| Formula | Symmetry | Case | Functional | Remark | Surface energy γ [J/m2] |
|---|---|---|---|---|---|
| (0 0 1) Mg3PdIn surface | C2/m | 8.7 Å film | r²SCAN | - | 0.76 |
| (0 1 0) SrRhBi surface | P21/m | 9.0 Å film | WC | doubtful: it includes the strain energy of another functional's geometry | 0.95 |
| Cs2ThI6 | P-3m1 | (10-10) surface, 14.5 Å film | r²SCAN | - | 0.07 |
| (0 1 0) La3ScO6 surface | Amm2 | 14.0 Å film | GGA-PBEsol | doubtful: the cell's symmetry or starting geometry may have kept it from a lower structure | 1.51 |
| HfO2 | P42/nmc | (101) surface, 5.8 Å film | LDA | doubtful: it includes the strain energy of another functional's geometry | 1.55 |
| (1 0 0) Fe3Al2 surface | Fdd2 | 8.6 Å film | HSE | doubtful: it includes the strain energy of another functional's geometry | 1.64 |
| (1 1 0) WCo5Al4 surface | P4/mmm | 5.9 Å film | PET-OMat-S (machine-learned potential) | - | 2.32 |
| (1 1 0) YMoN3 surface | P21/m | 11.9 Å film | GGA-PBEsol | - | 0.94 |
| (1 1 0) ordered Ba0.5Sr0.5 surface | Fd-3m | 10.1 Å film | r2SCAN+SOC | - | 0.34 |
| (1 0 0) Pd6CuZn2 surface | Fmmm | 6.0 Å film | r²SCAN | - | 1.63 |
| (1 0 0) Ru4FeIr4 surface | I4/mmm | 8.0 Å film | r2SCAN+rVV10 | doubtful: it includes the strain energy of another functional's geometry | 3.52 |
| (0 0 1) HfIn2 surface | I41/amd | 13.4 Å film | HSE | doubtful: it includes the strain energy of another functional's geometry | 1.22 |
| TaP | I41md | (100) surface, 5.0 Å film | GGA-PBEsol | - | 3.09 |
| (0 1 0) AgSn5 surface | Cmmm | 7.3 Å film | GGA-PBEsol | - | 0.39 |
| (1 1 0) Co2CuAl3 surface | P4/mmm | 10.0 Å film | WC | doubtful: it includes the strain energy of another functional's geometry | 2.16 |
| (0 0 1) Ru5AuGa6 surface | Immm | 12.7 Å film | TM | doubtful: it includes the strain energy of another functional's geometry | 2.25 |
| (1 0 0) Ti5MoCu2 surface | I4/mmm | 11.1 Å film | PET-MAD-S 1.6 (machine-learned potential) | - | 2.15 |
| (0 1 0) PdNiTe surface | Pnma | 9.4 Å film | LDA | doubtful: it includes the strain energy of another functional's geometry | 1.25 |
| GdTe2 | P4/nmm | (100) surface, 11.0 Å film | HSE | doubtful: it includes the strain energy of another functional's geometry | 0.50 |
| LaHfAu2Ga2 | P-6m2 | (11-20) surface, 4.4 Å film | r2SCAN+SOC | doubtful: it includes the strain energy of another functional's geometry | 1.40 |
| (11-20) BaLaAu4 surface | P6/mmm | 9.5 Å film | HSE | doubtful: it includes the strain energy of another functional's geometry | 0.77 |
| (1 0 0) K2NiF4-type distrontium ruthenate surface | - | 5.7 Å film | GGA-PBEsol | - | 1.23 |
| (1 1 0) MgIrRhAl surface | F-43m | 8.5 Å film | HSE | doubtful: it includes the strain energy of another functional's geometry | 2.20 |
| (1 0 0) BPSe4 surface | I-4 | 11.2 Å film | WC | doubtful: it includes the strain energy of another functional's geometry | 0.38 |